{"compound": "ordered CsCdBr0.5Cl2.5", "space_group": "Cm", "method": "PET-MAD-S 1.6 (machine-learned potential)", "polycrystalline shear modulus in the Voigt-Reuss-Hill approximation [GPa]": 10.68, "aggregate Young's modulus Y (VRH) [GPa]": 28.32, "Hill-averaged Poisson ratio": 0.326, "longitudinal acoustic velocity (polycrystalline average) [km s⁻¹]": 3.162, "transverse elastic wave velocity in the polycrystal [km s⁻¹]": 1.606, "Debye temperature from elastic constants [K]": 172.5}
{"compound": "Sr4PtAu", "space_group": "P-1", "method": "GAM", "theoretical energy gap [eV]": 0.0}
{"compound": "RbMgBi", "space_group": "P4/nmm", "method": "HSE06", "theoretical energy gap [eV]": 0.9}
{"compound": "PdTe5", "space_group": "P2/m", "method": "r2SCAN+SOC", "average volume per atom [Å3/atom]": 30}
{"compound": "TiRuRhAl", "space_group": "F-43m", "method": "LDA", "remark": "without LO-TO splitting", "top zone-centre optical mode [cm^-1]": 329}
{"compound": "Hg3SSe2", "space_group": "P3m1", "method": "r2SCAN", "remark": "without LO-TO splitting", "top zone-centre optical mode [cm^-1]": 265}
{"compound": "Ba2PdH4", "space_group": "I4/mmm", "method": "r2SCAN", "formation energy from the elements [eV per atom]": -0.6}
{"compound": "Hf2Sn3S10", "space_group": "P-3m1", "method": "r2SCAN", "remark": "doubtful: it includes the strain energy of another functional's geometry", "formation energy from the elements [eV per atom]": -1.0}
{"compound": "Ca2ScBiO6", "space_group": "R-3", "method": "PBEsol", "lowest zone-centre optic mode frequency (negative when imaginary) [cm^-1]": 108.4, "one-third of the trace of the high-frequency dielectric tensor": 4.885, "long-wavelength refractive index n∞ averaged over polarisation directions": 2.210, "birefringence (ne − no)": 0.036}
{"compound": "MnZnCo2Se4", "space_group": "P-42m", "method": "v2-sregTM", "DOS near EF (about ±0.4 eV) [states/eV per atom]": 0.637, "spin polarization P close to the Fermi level [%]": -4.05, "highest spin magnetic moment among all atomic sites [μB]": 4.071}
{"compound": "ScPdCdZn", "space_group": "F-43m", "method": "HSE03+SOC", "DOS near EF (about ±0.2 eV) [states/eV per atom]": 0.498, "mean magnitude of the group velocity on the Fermi surface [10⁵ m/s]": 6.323}
{"compound": "AuBiW2O8", "space_group": "P-1", "method": "vdW-DF-C09", "average volume per atom [Å3/atom]": 14}
{"compound": "ScZrN2", "space_group": "P4/mmm", "system": "-1% uniaxial strain along [110]", "method": "optPBE-vdW", "lowest zone-centre optic mode frequency (negative when imaginary) [cm^-1]": 234.0}
{"compound": "zincblende MgSe", "system": "biaxially strained by +2% in the (110) plane", "method": "PBEsol on HSE06 bands + spin-orbit coupling", "electron mobility averaged over all directions at room temperature [cm2/V·s]": 301.7, "electron mobility at room temperature averaged over directions in the strained plane [cm2/V·s]": 307.9, "electron mobility perpendicular to the strained plane at room temperature [cm2/V·s]": 289.4, "μh (300 K, directional average) [cm2/V·s]": 24.44, "μh (strain-plane average, 300 K) [cm2/V·s]": 12.07, "hole mobility perpendicular to the strained plane at room temperature [cm2/V·s]": 49.18}
{"compound": "delafossite AgInO2", "space_group": "R-3m", "system": "uniaxial strain ε = +1% along [11-20]", "method": "SOGGA", "E_strained − E_unstrained [meV atom⁻¹]": 0.497, "uniaxial stress σ (positive in tension) [GPa]": 1.253}
{"compound": "ordered SnTe0.25Se0.25S1.5", "space_group": "R3m", "method": "PBEsol+D3(BJ)", "transverse elastic wave velocity in the polycrystal [km s⁻¹]": 2.212, "Debye temperature from elastic constants [K]": 255.7}
{"compound": "Sc3Ti2GaCo6", "space_group": "Immm", "method": "vdW-DF-C09", "remark": "doubtful: it includes the strain energy of another functional's geometry", "formation energy from the elements [eV per atom]": -0.4}
{"compound": "BaSb2O6", "space_group": "P4/mmm", "system": "biaxially strained by -2% in the (001) plane", "method": "AM05", "DOS near EF (about ±0.2 eV) [states/eV per atom]": 0.211}
{"compound": "K2CN2", "space_group": "C2/m", "method": "AFQMC", "crystal binding energy relative to isolated atoms [eV per atom]": 4.330}
{"compound": "AlVO4", "space_group": "F-43m", "method": "MACE-MPA-0 (machine-learned potential)", "bulk modulus [GPa]": 94}
{"compound": "MgTi5", "space_group": "P-6m2", "system": "at 15 gigapascals", "method": "HSE06", "average volume per atom [Å3/atom]": 16}
{"compound": "MgAs2", "space_group": "P2_1/m", "method": "HSEsol", "theoretical energy gap [eV]": 0.0}
{"compound": "HfNb3O6", "space_group": "R-3", "method": "r2SCAN", "orientationally averaged effective hole mass (harmonic average) [mₑ]": 2.867}
{"compound": "MnAl", "space_group": "Pm-3m", "system": "biaxially strained by +0.8% in the (110) plane", "method": "r2SCAN", "volumetric mass density [g cm⁻³]": 4.796, "nearest-neighbor distance averaged over all atoms [angstrom]": 2.631, "shortest Al–X distance (X in the first shell) [angstrom]": 2.631, "first-shell Al bond distance (max.) [angstrom]": 2.651, "εzz (z normal to the (110) plane) [%]": -0.314, "experiment": "unstrained MnAl (τ (L1_0), P4/mmm): density = 5.2 g/cm³"}